Computed values

| formula | space group | case | method | remark | highest zone-center phonon frequency [cm-1] |
|---|---|---|---|---|---|
| Al2Li2SeTe3 | P3m1, trigonal | - | rVV10 | without LO-TO splitting | 327 |
| HgAg2GeSSe3 | Cm, monoclinic | biaxial ε_∥ = +1%, (001) plane | GGA-PBEsol | without LO-TO splitting | 337 |
| GaAl2N3 | P-3m1, trigonal | - | GGA-PBEsol | without LO-TO splitting | 762 |
| Al3PtMg3Si2 | P-62m, hexagonal | - | PET-OMat-S (machine-learned potential) | without LO-TO splitting | 338 |
| LiAgAl2S4 | I-4 | - | r²SCAN | without LO-TO splitting | 441 |
| TiAgCuFr2Te4 | C222, orthorhombic | - | GGA-PBEsol | without LO-TO splitting | 283 |
| Al4CO4 | Cmc21 | - | GGA-PBEsol | without LO-TO splitting | 892 |
| ZnCdGe | Cmcm, orthorhombic | - | HISS | doubtful: the cell's symmetry or starting geometry may have kept it from a lower structure; without LO-TO splitting | 234 |
| Zn2SeTe | Pmm2, orthorhombic | - | r²SCAN | without LO-TO splitting | 224 |
| BaTa2Se6 | P-31m | - | SevenNet-l3i5 (machine-learned potential) | without LO-TO splitting | 212 |
| AlCa3N3 | P4/mmm, tetragonal | uniaxial strain ∥ [001]: -1% | GGA-PBEsol | without LO-TO splitting | 957 |
| Cu3Au-type Cu3Pt | - | uniaxial strain ∥ [110]: +3% | HSE | without LO-TO splitting | 223 |